Computed values

clean Ir(111) surface, tetrakis(dimethylamido)hafnium adsorbed on a full inhibitor layer of aniline (bound by aniline → aniline*; 1.3 per nm²), lateral cell area: 1.59 nm²; r2SCAN+rVV10; shortest distance from the molecule's N to an inhibitor's H 2.01 Å; height of the precursor's Hf above the undisturbed layer's top heavy atom 2.5 Å; net Bader charge of the adsorbed molecule -0.03 e